Simulation summary

With LDA, we obtain for Cd2MgSTe2 (Imm2) a calculated E_gap of 0.65 eV.